Task: estimate the DFT-r2SCAN result for BaCu2O4 [Cmmm].
Answer: total magnetic moment per atom 0.00 μB per atom

Task: estimate the HSE06+D3 result for gamma-GaSe [R3m, #160].
Answer: total magnetic moment per atom 0.00 μB per atom

Task: estimate the DFT-r2SCAN result for MoInBaKO6 [F-43m, #216].
Answer: total magnetic moment per atom 0.00 μB per atom

Task: estimate the HSEsol result for Al2HgTe4 [I-4, #82].
Answer: total magnetic moment per atom 0.00 μB per atom

Task: estimate the DFT-r2SCAN result for NiBe2O3 [P-4m2, #115].
Answer: total magnetic moment per atom 0.00 μB per atom

Task: estimate the vdW-DF-cx result for YGaH [Cmcm].
Answer: total magnetic moment per atom 0.00 μB per atom

Task: estimate the HSE06+D3 result for InS [P6_3/mmc, #194].
Answer: total magnetic moment per atom 0.00 μB per atom

Task: estimate the r²SCAN+rVV10 result for YLi2KP2 [P-3m1, #164].
Answer: total magnetic moment per atom 0.00 μB per atom

Task: estimate the r²SCAN+rVV10 result for AlGa3Li2As2Te4 [P-4m2, #115].
Answer: total magnetic moment per atom 0.00 μB per atom

Q: What does DFT-r2SCAN give for RhGa2ScO6 [R-3m, #166]?
A: The total magnetic moment per atom is 0.00 μB per atom.

Q: What does DFT-r2SCAN give for Al5SiP4 [R3m, #160]?
A: The total magnetic moment per atom is 0.00 μB per atom.

Q: What does DFT-r2SCAN give for ordered In1.5Al0.5O3 [R-3, #148]?
A: The total magnetic moment per atom is 0.00 μB per atom.

Task: estimate the DFT-r2SCAN result for ZnMg5Sb2As2 [P3m1, #156].
Answer: total magnetic moment per atom 0.00 μB per atom

Q: What does r²SCAN+D4 give for Hf2Mg2Te4IBr3 [P3m1, #156]?
A: The total magnetic moment per atom is 0.00 μB per atom.

Q: What does r²SCAN+U give for NiLiPO4 [Imma, #74]?
A: The total magnetic moment per atom is 0.00 μB per atom.

Task: estimate the DFT-r2SCAN result for Ta3Be2N4 [P6_3/mmc, #194].
Answer: total magnetic moment per atom 0.00 μB per atom

Task: estimate the DFT-r2SCAN result for Zr3O4 [Pmm2, #25].
Answer: total magnetic moment per atom 0.00 μB per atom

Task: estimate the DFT-r2SCAN result for Al3Fe3Mn2 [Cmmm, #65].
Answer: total magnetic moment per atom 1.58 μB per atom

Task: estimate the DFT-r2SCAN result for NbRaO3 [Pm-3m, #221] (remark: the magnetic order is undecided).
Answer: total magnetic moment per atom 0.03 μB per atom

Q: What does DFT-PBEsol give for InHg2Ag3 [P2/c, #13]?
A: The total magnetic moment per atom is 0.00 μB per atom.

Q: What does DFT-r2SCAN give for Ga2SiAs [P-4m2, #115]?
A: The total magnetic moment per atom is 0.00 μB per atom.

Task: estimate the DFT-r2SCAN result for Ga2CdLi4 [R-3m, #166].
Answer: total magnetic moment per atom 0.00 μB per atom

Q: What does r²SCAN+rVV10 give for V2PdCa2O8 [C2/m, #12]?
A: The total magnetic moment per atom is 0.00 μB per atom.

Task: estimate the r²SCAN+rVV10 result for Mg7Pb25Se8S24 [R3m, #160].
Answer: total magnetic moment per atom 0.00 μB per atom